Calculated properties

Q: What does LAK on r2SCAN geometries give for an O atom (bonded to 2 In, 1 Ga and 1 Zn at 1.91 to 2.60 Å) in InGaZnO4 (amorphous) (defect-free, melt-quenched sample 7) (remark: such values missed their lab check; a learned potential made the glass)?
A: The quadrupole coupling C_Q of ¹⁷O is -1.86 MHz.